Computed values

1. PbAu₈In₇Se₁₆ (P4̄, #81): r2SCAN meta-GGA shear modulus 7 GPa, Young's modulus 20 GPa